{"compound": "YRh2P2", "space_group": "P4/nmm", "method": "r²SCAN", "EFG Vzz (Y) [×10²¹ V/m²]": -0.42, "Y-site field-gradient asymmetry parameter": 0.00}
{"compound": "ZrAg3In", "space_group": "Cmcm", "method": "r²SCAN", "EFG Vzz (Zr) [×10²¹ V/m²]": 3.00, "Zr-site field-gradient asymmetry parameter": 0.11, "Zr quadrupolar coupling constant CQ (absolute value) [MHz]": 12.7, "Zr NQR frequency ν_NQR (highest line) [MHz]": 3.82, "EFG Vzz (In) [×10²¹ V/m²]": 11.6, "In-site field-gradient asymmetry parameter": 0.14}
{"compound": "PdAu2Zn6", "space_group": "C2/m", "method": "r²SCAN", "EFG Vzz (Pd) [×10²¹ V/m²]": -3.31, "Pd-site field-gradient asymmetry parameter": 0.06, "Pd quadrupolar coupling constant CQ (absolute value) [MHz]": 52.8, "Pd NQR frequency ν_NQR (highest line) [MHz]": 15.8}
{"compound": "K2CaGeCl6", "space_group": "R3", "method": "r2SCAN+rVV10", "EFG Vzz (Ca) [×10²¹ V/m²]": 0.57, "Ca-site field-gradient asymmetry parameter": 0.00, "Ca quadrupolar coupling constant CQ (absolute value) [MHz]": 0.563, "Ca NQR frequency ν_NQR (highest line) [MHz]": 0.121, "EFG Vzz (Ge) [×10²¹ V/m²]": 0.41, "Ge-site field-gradient asymmetry parameter": 0.00}
{"compound": "Ca2Co5C4", "space_group": "Fmmm", "method": "r²SCAN", "EFG Vzz (Ca) [×10²¹ V/m²]": -2.60, "Ca-site field-gradient asymmetry parameter": 0.36, "Ca quadrupolar coupling constant CQ (absolute value) [MHz]": 2.57, "Ca NQR frequency ν_NQR (highest line) [MHz]": 0.543, "EFG Vzz (C) [×10²¹ V/m²]": 0.92, "C-site field-gradient asymmetry parameter": 0.34}
{"compound": "Pd3PtGe2", "space_group": "Ibam", "method": "r²SCAN", "EFG Vzz (Ge) [×10²¹ V/m²]": -7.11, "Ge-site field-gradient asymmetry parameter": 0.07, "Ge quadrupolar coupling constant CQ (absolute value) [MHz]": 33.7, "Ge NQR frequency ν_NQR (highest line) [MHz]": 5.61}
{"compound": "CrUS4", "space_group": "P2/m", "method": "r2SCAN+rVV10", "EFG Vzz (Cr) [×10²¹ V/m²]": -2.11, "Cr-site field-gradient asymmetry parameter": 0.60, "Cr quadrupolar coupling constant CQ (absolute value) [MHz]": 7.66, "Cr NQR frequency ν_NQR (highest line) [MHz]": 4.06}
{"compound": "Tl4YNp3S8", "space_group": "R-3m", "method": "r2SCAN+rVV10", "EFG Vzz (Y) [×10²¹ V/m²]": 1.79, "Y-site field-gradient asymmetry parameter": 0.00}
{"compound": "Rb2LiScCl6", "space_group": "Fm-3m", "method": "r2SCAN+rVV10", "EFG Vzz (Rb) [×10²¹ V/m²]": 0.00, "EFG Vzz (Li) [×10²¹ V/m²]": 0.00, "EFG Vzz (Sc) [×10²¹ V/m²]": 0.00, "EFG Vzz (Cl) [×10²¹ V/m²]": 5.73, "Cl-site field-gradient asymmetry parameter": 0.00, "Cl quadrupolar coupling constant CQ (absolute value) [MHz]": 11.3}
{"compound": "HfTiIn2", "space_group": "P4/mmm", "method": "r²SCAN", "EFG Vzz (Hf) [×10²¹ V/m²]": 16.5, "Hf-site field-gradient asymmetry parameter": 0.07, "Hf quadrupolar coupling constant CQ (absolute value) [MHz]": 1347, "Hf NQR frequency ν_NQR (highest line) [MHz]": 289, "EFG Vzz (Ti) [×10²¹ V/m²]": -2.90, "Ti-site field-gradient asymmetry parameter": 0.28}
{"compound": "YRuB4", "space_group": "Pbam", "method": "r²SCAN", "EFG Vzz (Y) [×10²¹ V/m²]": 3.10, "Y-site field-gradient asymmetry parameter": 0.51, "EFG Vzz (Ru) [×10²¹ V/m²]": 5.27, "Ru-site field-gradient asymmetry parameter": 0.46, "Ru quadrupolar coupling constant CQ (absolute value) [MHz]": 58.6, "Ru NQR frequency ν_NQR (highest line) [MHz]": 16.9}
{"compound": "Ti2Nb2Co", "space_group": "I4/mmm", "method": "r²SCAN", "EFG Vzz (Ti) [×10²¹ V/m²]": 1.43, "Ti-site field-gradient asymmetry parameter": 0.00, "Ti quadrupolar coupling constant CQ (absolute value) [MHz]": 8.52, "Ti NQR frequency ν_NQR (highest line) [MHz]": 1.83, "EFG Vzz (Nb) [×10²¹ V/m²]": 1.74, "Nb-site field-gradient asymmetry parameter": 0.00}
{"compound": "Y2RhIrSi2", "space_group": "Pmc21", "method": "r²SCAN", "EFG Vzz (Rh) [×10²¹ V/m²]": 4.87, "Rh-site field-gradient asymmetry parameter": 0.62}
{"compound": "CaZrCu2", "space_group": "P4/mmm", "method": "r²SCAN", "EFG Vzz (Ca) [×10²¹ V/m²]": -2.83, "Ca-site field-gradient asymmetry parameter": 0.00, "Ca quadrupolar coupling constant CQ (absolute value) [MHz]": 2.79, "Ca NQR frequency ν_NQR (highest line) [MHz]": 0.599, "EFG Vzz (Zr) [×10²¹ V/m²]": 6.88, "Zr-site field-gradient asymmetry parameter": 0.00}
{"compound": "Pt5CuZn6", "space_group": "Cmmm", "method": "r²SCAN", "EFG Vzz (Cu) [×10²¹ V/m²]": 3.85, "Cu-site field-gradient asymmetry parameter": 0.13, "Cu quadrupolar coupling constant CQ (absolute value) [MHz]": 20.5, "Cu NQR frequency ν_NQR (highest line) [MHz]": 10.3}
{"compound": "ZrNb2C3", "space_group": "Immm", "method": "r²SCAN", "EFG Vzz (Zr) [×10²¹ V/m²]": -2.27, "Zr-site field-gradient asymmetry parameter": 0.70, "Zr quadrupolar coupling constant CQ (absolute value) [MHz]": 9.65, "Zr NQR frequency ν_NQR (highest line) [MHz]": 2.68, "EFG Vzz (Nb) [×10²¹ V/m²]": -1.22, "Nb-site field-gradient asymmetry parameter": 0.84}
{"compound": "Sc2Mo4Cu3C3", "space_group": "C2/c", "method": "r²SCAN", "EFG Vzz (Sc) [×10²¹ V/m²]": 3.70, "Sc-site field-gradient asymmetry parameter": 0.29, "Sc quadrupolar coupling constant CQ (absolute value) [MHz]": 19.7, "Sc NQR frequency ν_NQR (highest line) [MHz]": 4.18}
{"compound": "YSnSe", "space_group": "I4/mmm", "method": "r2SCAN+rVV10", "EFG Vzz (Y) [×10²¹ V/m²]": -0.47, "Y-site field-gradient asymmetry parameter": 0.00, "EFG Vzz (Sn) [×10²¹ V/m²]": -17.2, "Sn-site field-gradient asymmetry parameter": 0.39, "EFG Vzz (Se) [×10²¹ V/m²]": -6.35, "Se-site field-gradient asymmetry parameter": 0.00}
{"compound": "YIn2Sn", "space_group": "I-4m2", "method": "r²SCAN", "EFG Vzz (Y) [×10²¹ V/m²]": -0.81, "Y-site field-gradient asymmetry parameter": 0.00, "EFG Vzz (Sn) [×10²¹ V/m²]": -7.86, "Sn-site field-gradient asymmetry parameter": 0.00}
{"compound": "BaVTe3", "space_group": "Cmc21", "method": "r2SCAN+rVV10", "EFG Vzz (Ba) [×10²¹ V/m²]": -2.98, "Ba-site field-gradient asymmetry parameter": 0.75, "Ba quadrupolar coupling constant CQ (absolute value) [MHz]": 17.0, "Ba NQR frequency ν_NQR (highest line) [MHz]": 9.25, "EFG Vzz (V) [×10²¹ V/m²]": 1.29, "V-site field-gradient asymmetry parameter": 0.44}
{"compound": "AgZnGaS3", "space_group": "Cm", "method": "r²SCAN", "EFG Vzz (Ag) [×10²¹ V/m²]": -3.28, "Ag-site field-gradient asymmetry parameter": 0.12, "EFG Vzz (Zn) [×10²¹ V/m²]": 2.35, "Zn-site field-gradient asymmetry parameter": 0.79, "Zn quadrupolar coupling constant CQ (absolute value) [MHz]": 6.93, "Zn NQR frequency ν_NQR (highest line) [MHz]": 1.90}
{"compound": "Au3Bi5Sb", "space_group": "P31m", "method": "r2SCAN+rVV10", "EFG Vzz (Sb) [×10²¹ V/m²]": 2.43, "Sb-site field-gradient asymmetry parameter": 0.00, "Sb quadrupolar coupling constant CQ (absolute value) [MHz]": 31.8, "Sb NQR frequency ν_NQR (highest line) [MHz]": 9.55}
{"compound": "Hf8C2O", "space_group": "C2/m", "method": "r²SCAN", "EFG Vzz (C) [×10²¹ V/m²]": 1.68, "C-site field-gradient asymmetry parameter": 0.10, "EFG Vzz (O) [×10²¹ V/m²]": -1.76, "O-site field-gradient asymmetry parameter": 0.10, "O quadrupolar coupling constant CQ (absolute value) [MHz]": 1.09, "O NQR frequency ν_NQR (highest line) [MHz]": 0.327}
{"compound": "Ni5RhSe8", "space_group": "F-43m", "method": "r²SCAN", "EFG Vzz (Rh) [×10²¹ V/m²]": 0.00}
{"compound": "FrPbBi", "space_group": "Imm2", "method": "r2SCAN+rVV10", "EFG Vzz (Pb) [×10²¹ V/m²]": -41.6, "Pb-site field-gradient asymmetry parameter": 0.31, "EFG Vzz (Bi) [×10²¹ V/m²]": 58.2, "Bi-site field-gradient asymmetry parameter": 0.50, "Bi quadrupolar coupling constant CQ (absolute value) [MHz]": 594, "Bi NQR frequency ν_NQR (highest line) [MHz]": 96.9}
{"compound": "KBi4S6", "space_group": "Cmcm", "method": "r2SCAN+rVV10", "EFG Vzz (K) [×10²¹ V/m²]": 1.33, "K-site field-gradient asymmetry parameter": 0.49, "K quadrupolar coupling constant CQ (absolute value) [MHz]": 1.94, "K NQR frequency ν_NQR (highest line) [MHz]": 1.01}
{"compound": "BaAu4", "space_group": "C2/m", "method": "r²SCAN", "EFG Vzz (Ba) [×10²¹ V/m²]": -4.39, "Ba-site field-gradient asymmetry parameter": 0.59, "Ba quadrupolar coupling constant CQ (absolute value) [MHz]": 25.0, "Ba NQR frequency ν_NQR (highest line) [MHz]": 13.2}
{"compound": "neodymium orthotantalate", "space_group": "C2/c", "method": "r²SCAN", "EFG Vzz (Ta) [×10²¹ V/m²]": -26.3, "Ta-site field-gradient asymmetry parameter": 0.11, "Ta quadrupolar coupling constant CQ (absolute value) [MHz]": 2019, "Ta NQR frequency ν_NQR (highest line) [MHz]": 432}
{"compound": "Cs2MgCd2Te4", "space_group": "C2/m", "method": "r2SCAN+rVV10", "EFG Vzz (Cs) [×10²¹ V/m²]": -3.44, "Cs-site field-gradient asymmetry parameter": 0.57, "Cs quadrupolar coupling constant CQ (absolute value) [MHz]": 0.285, "Cs NQR frequency ν_NQR (highest line) [MHz]": 0.059, "EFG Vzz (Mg) [×10²¹ V/m²]": 2.28, "Mg-site field-gradient asymmetry parameter": 0.13}
{"compound": "BaPd4Si2", "space_group": "P42/mnm", "method": "r²SCAN", "EFG Vzz (Ba) [×10²¹ V/m²]": 9.31, "Ba-site field-gradient asymmetry parameter": 0.74, "Ba quadrupolar coupling constant CQ (absolute value) [MHz]": 53.1, "Ba NQR frequency ν_NQR (highest line) [MHz]": 28.9, "EFG Vzz (Pd) [×10²¹ V/m²]": -4.03, "Pd-site field-gradient asymmetry parameter": 0.67}
{"compound": "lead(II) zirconate", "space_group": "I4/mcm", "method": "r²SCAN", "EFG Vzz (Pb) [×10²¹ V/m²]": -15.3, "Pb-site field-gradient asymmetry parameter": 0.00, "EFG Vzz (Zr) [×10²¹ V/m²]": -0.142, "Zr-site field-gradient asymmetry parameter": 0.00, "Zr quadrupolar coupling constant CQ (absolute value) [MHz]": 0.605, "Zr NQR frequency ν_NQR (highest line) [MHz]": 0.181}
{"compound": "KAcTiS4", "space_group": "P21/m", "method": "r2SCAN+rVV10", "EFG Vzz (Ti) [×10²¹ V/m²]": -3.44, "Ti-site field-gradient asymmetry parameter": 0.10, "Ti quadrupolar coupling constant CQ (absolute value) [MHz]": 20.6, "Ti NQR frequency ν_NQR (highest line) [MHz]": 4.40}